First-principles data

- ferroelectric orthorhombic HfO2, C dopant on an O site, most favourable atomic arrangement for each defect charge: DD-r2SCAN (remark: the supercell may bias an open shell's anisotropy; not checked against measurements) lowest eigenvalue of the elastic dipole tensor in charge state -1, with the Fermi level at the VBM (positive for lattice expansion) 3.7 eV, intermediate principal double-force moment of the defect (elastic dipole, positive = expansive), charge -1, Fermi level at the top of the valence band 8.6 eV, P1 in the -1 charge state for EF = Ev (elastic dipole principal values ordered P1 ≥ P2 ≥ P3, positive for dilatation of the crystal) 11.7 eV
- reaction MoO(Cp)* → MoO* + (Cp)* on Mo(111): rev-vdW-DF2 (remark: this method puts whole depositions too far uphill) ΔEr (each adsorbed species calculated separately) 0.03 eV
- amorphous mixed oxide of indium, gallium and zinc in the atomic proportions 1:1:4, O atom (bonded to 1 In and 3 Zn; 3.59 Å from the defect) at an O vacancy holding two H (charge +2; as one H on metal and a hydroxyl; the missing O was bonded to 1 In and 3 Zn; nearest metals Zn at 1.9 Å, Zn at 2.0 Å, Zn at 2.4 Å, In at 2.6 Å and Ga at 3.1 Å): LAK on r2SCAN geometries (remark: such values missed their lab check; a learned potential made the glass) nuclear quadrupole coupling constant C_Q of ¹⁷O -1.81 MHz
- β-Ga2O3, Ag dopant on a Ga site, at the Ga site with 6 O neighbors (average distance 2.00 Å), spin moment 1 μB in the -1 charge state and 0 μB in the -2 charge state: HSE06 + one-dimensional multiphonon theory (remark: the host also self-traps holes; from an extrapolated curve; other routes probably dominate; depends on where the coupling is taken; such values missed their lab check badly, and real capture can be far faster) direct MPE hole capture cross section at room temperature (initial charge -2) 4.7e-23 cm², direct MPE hole capture cross section at 150 K (initial charge -2) 2e-24 cm², direct MPE hole capture cross section at 450 K (initial charge -2) 1.5e-21 cm², Cp (300 K, direct multiphonon capture, defect charge q = -2 before capture) 2.8e-16 cm³/s, Ea of the hole-capture cross-section σp(T) around 300 K (initial charge state q = -2) 0.18 eV
- TaBe3 (R-3m), r2SCAN structure: r2SCAN with spin–orbit coupling ballistic conductance per unit area across the (0001) plane 0.361 ×10¹⁵ S/m², ballistic conductance per unit area across the (10-10) plane 0.416 ×10¹⁵ S/m², ballistic conductance per unit area across the (11-20) plane 0.411 ×10¹⁵ S/m², ballistic conductance per unit area across the (10-11) plane 0.414 ×10¹⁵ S/m²
- gaseous CrMe2, name: dimethylchromium: ωB97M-V without VV10//ωB97X-D3(BJ) (remark: not checked against measurements) static isotropic electronic polarizability α_iso 10.5 Å3
- pristine Co(0001), HfCl4 adsorbed on a full inhibitor layer of 3-hexyne (bound by hexyne → C6H9* + ½ H2; 3.4 per nm²), less one molecule per cell,, surface cell area 1.47 nm²: rev-vdW-DF2//r2SCAN+rVV10 (remark: not checked against measurements) adsorption energy for molecular (undissociated) adsorption, negative if favorable -0.55 eV
- amorphous mixed oxide of indium, gallium and zinc in the atomic proportions 1:4:1, H atom (neighbours Ga at 1.57 Å (which has 4 O); nearest O at 2.56 and 2.74 Å; H at 2.10 Å) at an O vacancy holding two H (charge 0; as two H on metals; the missing O was bonded to 1 In and 2 Ga; nearest metals Ga at 2.1 Å, Ga at 2.4 Å, In at 2.5 Å, Ga at 2.9 Å and Ga at 3.3 Å): HSE06 on r2SCAN geometries (remark: such values missed their lab check, which had only other elements; a learned potential made the glass) C_Q(²H) 0.070 MHz, EFG asymmetry parameter η 0.08
- amorphous InGaZnO4 quenched at 3 K/ps, Ga atom (neighbours O at 1.90, 1.92, 1.97, 1.98 and 1.99 Å; nearest metal Zn at 2.80 Å; 3.74 Å from the defect) at interstitial H (charge 0; as H on metal; nearest metals Zn at 1.7 Å, Ga at 2.2 Å, Ga at 2.7 Å, In at 2.9 Å and Zn at 3.2 Å): r²SCAN (remark: a learned potential made the glass; this method's Ga and In couplings were 30 to 70% too small in two measured radicals; the isotropic part lacks core polarization; this form is never the stable one in HSE06) ⁶⁹Ga isotropic hyperfine coupling constant -35.9 MHz, gallium-69 principal hyperfine value of least magnitude -34.2 MHz, ⁶⁹Ga hyperfine tensor eigenvalue of second-largest magnitude -36.6 MHz, gallium-69 principal hyperfine parameter A of largest magnitude -36.8 MHz
- 3-layer stack of BN in Ab Ca Ab stacking, registry given bottom first, anions in caps, symmetric dual-gate FET doping, electronic T = 300 K, frozen ions: rev-vdW-DF2 (remark: not checked against measurements) carrier fraction in layer 1 (counted from the bottom) at 3×10¹³ cm⁻² hole doping 0.31, carrier fraction in layer 2 (counted from the bottom) at 3×10¹³ cm⁻² hole doping 0.39, carrier fraction in layer 3 (counted from the bottom) at 3×10¹³ cm⁻² hole doping 0.31, carrier fraction in layer 1 (counted from the bottom) at 1×10¹³ cm⁻² hole doping 0.20, carrier fraction in layer 2 (counted from the bottom) at 1×10¹³ cm⁻² hole doping 0.61, carrier fraction in layer 3 (counted from the bottom) at 1×10¹³ cm⁻² hole doping 0.20
- isolated Al⁰–Rb⁰ atom pair, lowest-lying state found, measured from the free-atom dissociation limit: scalar-relativistic MP2 (remark: not checked against measurements) interaction potential at an internuclear distance of 1.2 Å 51.80 eV, interaction potential at an internuclear distance of 1.3 Å 36.24 eV, interaction potential at an internuclear distance of 1.4 Å 25.46 eV, interaction potential at an internuclear distance of 1.5 Å 18.05 eV, interaction potential at an internuclear distance of 1.6 Å 12.96 eV, interaction potential at an internuclear distance of 1.8 Å 6.943 eV
- the gas-phase ion-pair formation e⁻ + Ti(NH2)2(NMe2) → Ti(NH2)2⁺ + NMe2⁻ + e⁻: r2SCAN-D4//ωB97X-D3(BJ) (remark: not checked against measurements) 0 K thermochemical threshold energy 9.47 eV
- the reaction SiCl3CH3* → SiCl2CH3* + Cl* on Si-terminated hexagonal MoSi2(10-11): optB88-vdW//rev-vdW-DF2 (remark: not checked against measurements) ΔEr (each adsorbed species calculated separately) -0.63 eV
- Σ75 (7-51)[11-2] symmetric tilt grain boundary in fcc Au: LAK + Landauer transport (remark: the same calculation in r2SCAN missed its lab check; may include another fault beside the boundary; a lower structure may exist; may depend on the cell's size; the boundary is a wide layer; the boundary changed form in its last relaxation) area-specific resistance 0.0640 fΩ m², 1 − T̄ (T̄ = mean electron transmission probability) 5.43 %, Landauer conductance per unit area 0.8482 ×10¹⁵ S/m²
- Si–Si bond rupture on H₂O attack in aqueous medium (silicon represented by the cluster Si(SiH3)(OH)F–SiH3), associative mechanism in pure water, 3 extra explicit H2O, alternative to the lowest-energy path found: ωB97M-V/C-PCM//B3LYP-D4 (remark: this method missed its lab check) activation free energy at 25 °C (largest rise from the reactants or any earlier minimum) 94.7 kJ mol⁻¹
- Pt(MeCp)Me3 adsorbed on hydroxylated rutile SnO2(110), with 4.7 terminal OH and 4.7 bridging OH per nm², adsorbed as the whole molecule, 0.78 per square nanometre: r2SCAN+rVV10 (remark: the gap nearly closes, so it's sensitive to the cell and method) adsorbate charge state from Bader charge analysis (net charge, electron gain negative) 0.04 e, VL shift upon adsorption -0.12 eV
- pristine Ru(0001), bis(ethylcyclopentadienyl)ruthenium adsorbed on a full inhibitor layer of 1-hexyne (bound by BuCCH → C6H9* + ½ H2; 6.3 per nm²), less one molecule per cell,, surface cell area 1.57 nm²: rev-vdW-DF2//r2SCAN+rVV10 (remark: not checked against measurements) adsorption energy for molecular (undissociated) adsorption, negative if favorable -0.55 eV
- wurtzite AlN with Er on 16.7% of the cation sites, stress-free, one quasi-random Al40Er8N48 cell, lowest unconstrained path found for polarization reversal in 48 formula units: GGA-PBEsol (remark: not checked against measurements) polarisation switching barrier 67.3 meV per formula unit
- a 5-layer stack of MoS2 in AbA BcB CbC BcB CbC stacking, sites lettered from the bottom, anions in capitals: rev-vdW-DF2 (remark: not checked against measurements) vdW gap d_vdW between layers 1 and 2 from the bottom (atomic plane to atomic plane) 3.017 Å, vdW gap d_vdW between layers 2 and 3 from the bottom (atomic plane to atomic plane) 3.041 Å, vdW gap d_vdW between layers 3 and 4 from the bottom (atomic plane to atomic plane) 3.041 Å, vdW gap d_vdW between layers 4 and 5 from the bottom (atomic plane to atomic plane) 3.042 Å
- aqueous Si(OSiH3)2(OH)-OSiH3 + HCl reaction (Si–O cleavage, SiO2 cluster model), with 3 extra waters treated explicitly, 1 mol L⁻¹ preassembled etchant, direct pathway involving no adduct: ωB97M-V/SMD//B3LYP-D4 (remark: this method missed its lab check; the change with temperature is unreliable) activation free energy at 80 °C (largest rise from the reactants or any earlier minimum) 96.2 kJ mol⁻¹, lg(k/s⁻¹) per bond from Eyring theory at 80 °C and c(preassociated etchant) = 1 mol/L -1.4
- the reaction CH3C(CH)CH3* → CH3C(C)CH3* + H* on Al-terminated γ-TiAl(110): optB88-vdW//rev-vdW-DF2 (remark: the same calculation in rev-vdW-DF2 missed its lab check) ETS − EIS, with the adsorbed reactant as initial state 0.39 eV
- gas-phase dissociation GeCl3(StBu)⁺ → GeCl2(StBu) + Cl⁺: ωB97M-V//ωB97X-D3(BJ) (remark: not checked against measurements) fragmentation energy at 0 K 7.66 eV
- vacant O site near the boundary between non-crystalline HfO2 and non-crystalline InGa3Zn2O8, 1.4 Å into the amorphous InGa3Zn2O8 from interface 1, total charge +1, reaction: H in the O vacancy → the vacancy + H on a nearby anion: HISS + transition-state theory with a kT/h prefactor (remark: one path at one site in one model; not checked against measurements) log10 of the zero-point-energy-corrected forward reaction frequency in Hz (s⁻¹) at 125 °C 1.1, log10 of the zero-point-energy-corrected forward reaction frequency in Hz (s⁻¹) at 400 °C 6.2, zero-point-corrected log10 of the reverse reaction rate in s⁻¹ at 125 °C -3.4, zero-point-corrected log10 of the reverse reaction rate in s⁻¹ at 400 °C 3.5
- single interstitial Li atom in a-CaMgSi2O6, EF = Eg/2 above the VBM: r²SCAN (remark: not checked against measurements; a learned potential made the glass) thermodynamically stable charge state 1 e
- hydroxylated α-Al2O3(0001) with a bridging OH density of 15.3 nm⁻², band of the O-H stretch of weakly hydrogen-bonded OH bonded to two Al (the lower in wavenumber of 2 such; one mode per cell) at the reacting site after the step O-H* + SiMe2(NMe2)2 → O-SiMe2(NMe2)* + HNMe2, 1.4 nm² surface cell: GGA-PBEsol (remark: not checked against measurements; the product may have lower forms; rough, from few k-points) IR intensity per cell summed over both in-plane directions 33 km/mol
- 4H-SiC, Ti dopant on a C site, 4H phase, off-center Ti_C(h) in the +2 charge state, akin to a vacancy-interstitial complex, without electron-phonon scattering, orientationally averaged: r2SCAN + T-matrix and Boltzmann transport (remark: this method missed its lab check on dopants that give free carriers; the defect's scattering is probably a little low) threshold defect concentration (10% decrease in lattice thermal conductivity κ_lat, 300 K) 2.4e+18 cm^-3, threshold defect concentration (50% decrease in lattice thermal conductivity κ_lat, 300 K) 4e+19 cm^-3
- the gas-phase dissociative electron attachment e⁻ + BH2(SMe) → BH(SMe) + H⁻: CCSD(T)//ωB97X-D3(BJ) (remark: not checked against measurements) 0 K thermochemical threshold energy 3.67 eV
- the gas-phase ion-pair formation e⁻ + TiCl2(NH3) → TiCl(NH3)⁺ + Cl⁻ + e⁻: ωB97M-V//ωB97X-D3(BJ) (remark: not checked against measurements) 0 K thermochemical threshold energy 7.40 eV
- Ag_6/TiN(111)-Ti (clean surface, Ti-terminated), before reaction with the surface: r2SCAN+rVV10 (remark: this method missed its lab check; a larger cell may hold a lower, longer shape; the slab's magnetism may be an artefact) energy of the heaped or upright form less the flat-lying form 1.11 eV
- gas-phase Ru(CO)2⁺ production via e⁻ + Ru(CO)2(NH3) → Ru(CO)2⁺ + NH3 + 2e⁻: B2GP-PLYP-D3(BJ)//ωB97X-D3(BJ) (remark: not checked against measurements) 0 K thermochemical threshold energy 9.37 eV
- cubic Y2O3, Zr dopant on an Y site, lattice site of multiplicity 8 and Wyckoff letter a, bonded to 6 O, bond lengths averaging 2.28 Å: HSE (remark: less sure for a partly filled d or f shell; a lower state may be missing; the host's gap may be too narrow; this method missed its lab check) (0/+) charge transition level above the VBM 5.05 eV, (0/+) charge transition level below the CBM 0.61 eV
- reaction SiI* + H* → HI* + Si* on Si-terminated tetragonal WSi2(112): rev-vdW-DF2 (remark: this method missed its lab check; only an estimate, as no saddle converged) ΔE‡ from the separately adsorbed reactants 1.41 eV